Computed values

Crystal & System & Method & Remark & net atomic charge of Al from Bader analysis, defect charge state +3 [e] \\
\hline
2H-molybdenum(IV) selenide & aluminum interstitial & r2SCAN+rVV10 & this charge state isn't settled & 2.22 \\